[CCSD(T)//ωB97X-D3(BJ)] the gas-phase dissociative ionization e⁻ + Ir(OAc) → Ir + OAc⁺ (rearranged) + 2 e⁻ (remark: not checked against measurements; a ground state's spin is unsure): 0 K thermochemical limit for the reaction = 10.84 eV
[B2GP-PLYP-D3(BJ)//ωB97X-D3(BJ)] gas-phase dissociative electron attachment e⁻ + Ru(dmae) → Ru + dmae⁻, dmae: 2-dimethylaminoethoxo (remark: not checked against measurements; a ground state's spin is unsure; spin-contaminated; an atom's spin-orbit lowering may be too small): 0 K thermochemical limit for the reaction = 1.52 eV
[r2SCAN-D4//ωB97X-D3(BJ)] reaction GeH₂Cl(g) + e⁻ → GeHCl(g) + H⁻(g) (remark: not checked against measurements): 0 K thermochemical limit for the reaction = 1.36 eV
[PBE0-D3(BJ)//ωB97X-D3(BJ)] gas-phase dissociative ionization e⁻ + ZnPh → Zn⁺ + Ph + 2 e⁻ (remark: not checked against measurements): 0 K thermochemical limit for the reaction = 10.35 eV
[ωB97M-V//ωB97X-D3(BJ)] the gas-phase dissociative ionization e⁻ + TaF5(CO) → TaF5⁺ + CO + 2 e⁻ (remark: not checked against measurements): 0 K thermochemical limit for the reaction = 13.74 eV
[ωB97M-V//ωB97X-D3(BJ)] the gas-phase dissociative ionization e⁻ + MgEt(OH) → MgEt + OH⁺ + 2 e⁻ (remark: not checked against measurements): 0 K thermochemical limit for the reaction = 17.71 eV
[ωB97M-V//ωB97X-D3(BJ)] the gas-phase dissociative ionization e⁻ + GeCl3(NiPr2) → GeCl3⁺ + NiPr2 + 2 e⁻ (remark: not checked against measurements): 0 K thermochemical limit for the reaction = 11.52 eV
[PBE0-D3(BJ)//ωB97X-D3(BJ)] the gas-phase dissociative electron attachment e⁻ + SnCl3(NHMe) → SnCl2(NHMe)⁻ + Cl (remark: not checked against measurements): 0 K thermochemical limit for the reaction = 0.25 eV
[B2GP-PLYP-D3(BJ)//ωB97X-D3(BJ)] gas-phase dissociative electron attachment e⁻ + GaH(OMe)2 → Ga(OMe)2⁻ + H (remark: not checked against measurements): 0 K thermochemical limit for the reaction = 1.19 eV
[PBE0-D3(BJ)//ωB97X-D3(BJ)] the gas-phase dissociative ionization e⁻ + LiI → Li⁺ + I + 2 e⁻ (remark: not checked against measurements): 0 K thermochemical limit for the reaction = 8.97 eV
[r2SCAN-D4//ωB97X-D3(BJ)] gas-phase dissociative ionization e⁻ + HfCp2(NH2)2 → HfCp2(NH2) + NH2⁺ + 2 e⁻ (remark: not checked against measurements): 0 K thermochemical limit for the reaction = 14.61 eV
[ωB97M-V//ωB97X-D3(BJ)] dissociative electron attachment to gas-phase Lu(OH) giving OH⁻ and Lu (remark: not checked against measurements; an atom's spin-orbit lowering may be too small): 0 K thermochemical limit for the reaction = 4.30 eV
[ωB97M-V//ωB97X-D3(BJ)] gas-phase dissociative electron attachment e⁻ + ZnH(NMe2) → Zn(NMe2)⁻ + H (remark: not checked against measurements): 0 K thermochemical limit for the reaction = 2.10 eV
[PBE0-D3(BJ)//ωB97X-D3(BJ)] gas-phase ion-pair formation e⁻ + Et2S2 → CH3CHSSCH2CH3⁺ + H⁻ + e⁻, parent molecule: diethyl disulfide (remark: not checked against measurements): 0 K thermochemical limit for the reaction = 9.71 eV
[CCSD(T)//ωB97X-D3(BJ)] reaction Si₂HCl₅(g) + e⁻ → Si(SiCl₃)Cl₂⁻(g) + H(g), parent molecule: pentachlorodisilane (remark: not checked against measurements): 0 K thermochemical limit for the reaction = 0.64 eV
[B2GP-PLYP-D3(BJ)//ωB97X-D3(BJ)] ionizing collision of an electron with a free MoCl₄I molecule producing MoCl₄ + I⁺ + 2e (remark: not checked against measurements; includes a large, rough spin-orbit shift): 0 K thermochemical limit for the reaction = 11.25 eV
[B2GP-PLYP-D3(BJ)//ωB97X-D3(BJ)] PtBr₂⁺ + Br + 2e⁻ channel in electron ionization of gaseous PtBr₃ (remark: not checked against measurements; a ground state's spin is unsure): 0 K thermochemical limit for the reaction = 11.60 eV
[PBE0-D3(BJ)//ωB97X-D3(BJ)] gas-phase dissociative ionization e⁻ + GeH2(thf) → GeH(thf) + H⁺ + 2 e⁻, thf: tetrahydrofuran (remark: not checked against measurements): 0 K thermochemical limit for the reaction = 16.53 eV
[CCSD(T)//ωB97X-D3(BJ)] gas-phase dissociative electron attachment e⁻ + SnH2(py) → SnH(py)⁻ + H, py: pyridine (remark: not checked against measurements; a ground state's spin is unsure): 0 K thermochemical limit for the reaction = 2.02 eV
[r2SCAN-D4//ωB97X-D3(BJ)] gas-phase dissociative ionization e⁻ + TiCl(OMe)3 → Ti(OMe)3⁺ + Cl + 2 e⁻ (remark: not checked against measurements): 0 K thermochemical limit for the reaction = 10.96 eV
[B2GP-PLYP-D3(BJ)//ωB97X-D3(BJ)] the gas-phase dissociative ionization e⁻ + SiH2FBr → SiHFBr + H⁺ + 2 e⁻ (remark: not checked against measurements): 0 K thermochemical limit for the reaction = 17.43 eV
[ωB97M-V//ωB97X-D3(BJ)] reaction SiH₂(OH)(g) + e⁻ → SiH(OH)(g) + H⁻(g) (remark: not checked against measurements): 0 K thermochemical limit for the reaction = 1.46 eV
[r2SCAN-D4//ωB97X-D3(BJ)] the gas-phase dissociative electron attachment e⁻ + Sb(CF3) → Sb⁻ + CF3 (remark: not checked against measurements): 0 K thermochemical limit for the reaction = 0.88 eV
[r2SCAN-D4//ωB97X-D3(BJ)] gas-phase dissociative ionization e⁻ + AlCpCl2 → AlCpCl⁺ + Cl + 2 e⁻ (remark: not checked against measurements): 0 K thermochemical limit for the reaction = 10.73 eV
[PBE0-D3(BJ)//ωB97X-D3(BJ)] gas-phase dissociative electron attachment e⁻ + SiCl2(OEt) → SiCl(OEt)⁻ + Cl (remark: not checked against measurements): 0 K thermochemical limit for the reaction = 2.31 eV
[r2SCAN-D4//ωB97X-D3(BJ)] ionizing collision of an electron with a free TaOCl molecule producing TaO + Cl⁺ + 2e (remark: not checked against measurements; a ground state's spin is unsure; lacks the spin-orbit correction): 0 K thermochemical limit for the reaction = 17.80 eV
[CCSD(T)//ωB97X-D3(BJ)] gas-phase dissociative ionization e⁻ + Zn(iPr)2 → Zn(iPr) + iPr⁺ + 2 e⁻ (remark: not checked against measurements): 0 K thermochemical limit for the reaction = 10.11 eV
[CCSD(T)//ωB97X-D3(BJ)] the gas-phase dissociative electron attachment e⁻ + OsOCl2 → OsOCl⁻ + Cl (remark: not checked against measurements; some of this molecule's thresholds have a large triples correction): 0 K thermochemical limit for the reaction = 1.25 eV
[B2GP-PLYP-D3(BJ)//ωB97X-D3(BJ)] gas-phase dissociative ionization e⁻ + CF3C≡CF → CF3⁺ + C2F + 2 e⁻, parent molecule: tetrafluoropropyne (remark: this method's mean absolute error is over its lab check's limit): 0 K thermochemical limit for the reaction = 14.47 eV
[r2SCAN-D4//ωB97X-D3(BJ)] gas-phase dissociative electron attachment e⁻ + BH2Me → BH2 + CH3⁻ (remark: not checked against measurements): 0 K thermochemical limit for the reaction = 4.34 eV
[CCSD(T)//ωB97X-D3(BJ)] gas-phase dissociative electron attachment e⁻ + Sn(O)Me → SnMe + O⁻ (remark: not checked against measurements): 0 K thermochemical limit for the reaction = 2.26 eV
[B2GP-PLYP-D3(BJ)//ωB97X-D3(BJ)] the gas-phase dissociative electron attachment e⁻ + SnBr3 → SnBr2⁻ + Br (remark: not checked against measurements): 0 K thermochemical limit for the reaction = -0.29 eV